Calculated properties

hexagonal BiIn₂(11-20) surface (P6₃/mmc); RPBE (remark: relaxed again to a volume 10% larger than its try's); adsorption energy of atomic hydrogen at the GGA-RPBE level: 0.71 eV; RPBE adsorption energy of OH: 0.25 eV; RPBE-calculated ΔE_ads(H) − ΔE_ads(OH): 0.46 eV
AlAsS3 (C2/m); DFT-HSE06; computed minimum direct band gap: 1.91 eV; bandgap calculated with spin–orbit coupling (SOC): 1.87 eV
monoclinic V₃NbO₈ (Cm); r2SCAN+U; largest atom-resolved magnetic moment: 1.38 Bohr magnetons; J_s: 0.00 T; magnetic energy difference ΔE = E_other − E_FM (lowest-energy other order): -2 meV per magnetic atom
tetragonal Tb₅PbTe₄ (I4/m); r2SCAN+rVV10; E_form: -1.47 eV atom⁻¹
GdV2O4 (Pnma); DFT-r2SCAN; rigidity modulus: 94 GPa; modulus of elasticity: 241 GPa
orthorhombic CrSr₂O₄ (Immm); r2SCAN+U; E_form: -2.80 eV atom⁻¹
alpha-GeTe (R3m), compare: structure; LDA against the same structure relaxed again; ΔE (LDA) relative to the lower-lying structure reported for this attempt: -18 meV/atom
gamma-WFe₂O₆; r2SCAN+U; E_form: -1.91 eV atom⁻¹
hexagonal HfSc(20-23) surface (P-6m2); DFT-PBEsol; surface energy per unit area: 1.69 J/m2
cubic IrOsSc₂(311) surface (Fm-3m); DFT-PBEsol; surface energy per unit area: 2.31 J/m2
orthorhombic SnCaO₃ (Pnma); r2SCAN+rVV10; depth of the in-gap state of the self-trapped hole: 1.66 eV; energy gain upon hole self-trapping: 0.573 eV
rhombohedral AlCdSbTe (R3m); r2SCAN+rVV10; mean atomic volume: 31.7 Å^3/atom
orthorhombic AuPt₁₆Y₁₅P₁₆ (Fmm2), non-spin-polarized; DFT-r2SCAN; calculated density: 9.41 g/cm³; cohesive energy: 5.81 eV atom⁻¹; DOS at the Fermi level: 0.331 per eV per atom
BeHfTe (Cmcm); r2SCAN+rVV10; calculated density: 8.72 g/cm³; decomposition energy ΔE_d (compound minus competing phases): -39 meV/atom; cohesive energy: 5.02 eV atom⁻¹; DOS at the Fermi level: 0.21 per eV per atom
monoclinic NiTa₂As (P2₁/m); DFT-r2SCAN; mean atomic volume: 15.2 Å^3/atom
YSc4Zr (Amm2); DFT-r2SCAN; elongation of the Wulff polyhedron: 1.03; flatness of the minimum-surface-energy crystal shape: 1.03; fractional area of the dominant set of symmetry-equivalent faces on the Wulff polyhedron: 32 %; area-averaged γ of the equilibrium crystal shape (ECS): 1.25 J/m2; formation energy of a 5 nm nanoparticle: 0.294 eV atom⁻¹; Wulff crystal sphericity: 0.96